a-In–Ga–Zn–O with cation ratio In:Ga:Zn = 2:1:3, O atom (bonded to 2 In, 1 Ga and 2 Zn; 3.19 Å from the defect) at an O vacancy with one H 2.6 Å away (charge -1; as H on metal; the missing O was bonded to 3 In and 1 Zn; the metals nearest to the vacant site are In at 1.8 Å, Zn at 2.3 Å, In at 2.3 Å, In at 2.6 Å and Zn at 2.8 Å) | r²SCAN (remark: not checked against measurements; a learned potential made the glass; it may ionize in a larger cell; metals trap two of the electrons, and in HSE06 such forms are almost never as stable as charge +1; without the cell's charged background, about 0.2 eV higher per unit of positive charge; with the core hole its sign may differ) | initial-state O 1s binding-energy shift (relative to its element's mean in the defect-free film): 0.14 eV | initial-state O 1s binding-energy shift (relative to the same atom without the defect): -0.07 eV
a-In–Ga–Zn–O with cation ratio In:Ga:Zn = 1:2:1, O atom (of a hydroxyl; neighbours Ga at 1.93 Å (which has 5 O), Ga at 1.94 Å (4 O); H at 0.970 Å; 0.97 Å from the defect) at interstitial H (charge +1; as a hydroxyl; nearest metals Ga at 2.5 Å, Ga at 2.5 Å, Zn at 2.9 Å, In at 3.0 Å and In at 3.9 Å) | r²SCAN (remark: not checked against measurements; a learned potential made the glass; without the cell's charged background, about 0.2 eV higher per unit of positive charge; with the core hole its sign may differ) | initial-state O 1s binding-energy shift (relative to its element's mean in the defect-free film): 1.26 eV | initial-state O 1s binding-energy shift (relative to the same atom without the defect): 1.16 eV
amorphous InGaO_x (In/Ga = 1/5), O atom (bonded to 4 Ga; 2.26 Å from the defect) at an O vacancy (charge +2; the missing O was bonded to 3 Ga; nearest metals Ga at 2.0 Å, Ga at 2.0 Å, Ga at 2.3 Å, Ga at 2.8 Å and Ga at 3.0 Å) | r²SCAN (remark: not checked against measurements; a learned potential made the glass; without the cell's charged background, about 0.2 eV higher per unit of positive charge; with the core hole its sign may differ) | initial-state O 1s binding-energy shift (relative to its element's mean in the defect-free film): 0.78 eV | initial-state O 1s binding-energy shift (relative to the same atom without the defect): 0.75 eV
amorphous GaZnO_x (Ga/Zn = 1/1), O atom (bonded to 2 Ga and 1 Zn; 2.88 Å from the defect) at an O vacancy holding two H (charge +2; as one H on metal and a hydroxyl; the missing O was bonded to 2 Ga and 1 Zn; nearest metals Ga at 1.8 Å, Zn at 2.2 Å, Ga at 2.9 Å, Zn at 3.1 Å and Ga at 3.2 Å) | r²SCAN (remark: not checked against measurements; a learned potential made the glass; without the cell's charged background, about 0.2 eV higher per unit of positive charge; with the core hole its sign may differ) | initial-state O 1s binding-energy shift (relative to its element's mean in the defect-free film): 0.08 eV | initial-state O 1s binding-energy shift (relative to the same atom without the defect): 0.16 eV
amorphous GaZnO_x (Ga/Zn = 1/5), O atom (bonded to 4 Zn; 3.11 Å from the defect) at an O vacancy (charge +2; the missing O was bonded to 4 Zn; nearest metals Zn at 2.0 Å, Zn at 2.2 Å, Zn at 2.6 Å, Zn at 2.9 Å and Zn at 3.3 Å) | r²SCAN (remark: not checked against measurements; a learned potential made the glass; without the cell's charged background, about 0.2 eV higher per unit of positive charge; with the core hole its sign may differ) | initial-state O 1s binding-energy shift (relative to its element's mean in the defect-free film): 0.44 eV | initial-state O 1s binding-energy shift (relative to the same atom without the defect): 0.46 eV
a-In–Ga–Zn–O with cation ratio In:Ga:Zn = 1:4:1, O atom (bonded to 2 Ga and 1 Zn; 2.79 Å from the defect) at interstitial H (charge +1; as a hydroxyl; nearest metals Ga at 2.4 Å, Zn at 2.5 Å, Ga at 3.1 Å, Ga at 3.2 Å and Ga at 3.3 Å) | r²SCAN (remark: not checked against measurements; a learned potential made the glass; includes a lasting rearrangement of the glass; without the cell's charged background, about 0.2 eV higher per unit of positive charge; with the core hole its sign may differ) | initial-state O 1s binding-energy shift (relative to its element's mean in the defect-free film): 0.14 eV | initial-state O 1s binding-energy shift (relative to the same atom without the defect): -0.11 eV
amorphous In-Ga-Zn oxide (In:Ga:Zn = 2:3:1), O atom (bonded to 1 In and 2 Ga; 3.04 Å from the defect) at interstitial H (charge -1; as a hydroxyl; nearest metals Ga at 2.6 Å, Ga at 2.6 Å, Ga at 2.8 Å, Ga at 3.4 Å and Zn at 3.4 Å) | r²SCAN (remark: not checked against measurements; a learned potential made the glass; it may ionize in a larger cell; metals trap two of the electrons, and in HSE06 such forms are almost never as stable as charge +1; without the cell's charged background, about 0.2 eV higher per unit of positive charge; with the core hole its sign may differ) | initial-state O 1s binding-energy shift (relative to its element's mean in the defect-free film): -0.54 eV | initial-state O 1s binding-energy shift (relative to the same atom without the defect): -0.47 eV
a-In–Ga–Zn–O with cation ratio In:Ga:Zn = 2:1:2, O atom (bonded to 1 In, 1 Ga and 1 Zn; 3.97 Å from the defect) at an O vacancy holding one H (charge +1; as H on metal; the missing O was bonded to 1 In, 1 Ga and 1 Zn; nearest metals Ga at 1.9 Å, Zn at 2.2 Å, Zn at 2.7 Å, In at 3.0 Å and Ga at 3.7 Å) | r²SCAN (remark: not checked against measurements; a learned potential made the glass; without the cell's charged background, about 0.2 eV higher per unit of positive charge; with the core hole its sign may differ) | initial-state O 1s binding-energy shift (relative to its element's mean in the defect-free film): -0.51 eV | initial-state O 1s binding-energy shift (relative to the same atom without the defect): 0.01 eV